DFT results

one HF molecule on free-standing graphene with a trivacancy was studied in RPBE-D3(0) on r2SCAN+rVV10 geometries (remark: r2SCAN+rVV10 missed its lab check on the few such cases measured; the molecule can also react with the sheet), where its physisorption energy (negative if bound) equals -0.197 eV.